Simulation summary

Calculations on rhombohedral NaS$_4$Zr$_2$ (space group R$\bar{3}$m) with DFT (PBEsol) yield a net magnetic moment of 0.00 μB/atom.
With DFT (r2SCAN), we obtain for orthorhombic CrMg$_3$N$_4$ (space group Pnma) a net magnetic moment of 0.00 μB/atom.
Calculations on tetragonal CsGaSnTe$_4$ (space group I$\bar{4}$) with r2SCAN+rVV10 yield a net magnetic moment of 0.00 μB/atom.
With DFT (r2SCAN), we obtain for orthorhombic CrMnRbSe$_2$ (space group Cccm) a net magnetic moment of 0.00 μB/atom.
Calculations on tetragonal Br$_4$SrZn (space group P$\bar{4}$2$_1$c) with r2SCAN+rVV10 yield a net magnetic moment of 0.00 μB/atom.
Calculations on tetragonal I$_4$Li$_2$Sr (space group I$\bar{4}$2m) with r2SCAN+rVV10 yield a net magnetic moment of 0.00 μB/atom.
With DFT (PBE), we obtain for triclinic Br$_2$NbSe$_2$ (space group P$\bar{1}$) a net magnetic moment of 0.00 μB/atom.
Calculations on orthorhombic MnRh$_2$Si (space group Pnma) with DFT (r2SCAN) yield a net magnetic moment of 0.00 μB/atom.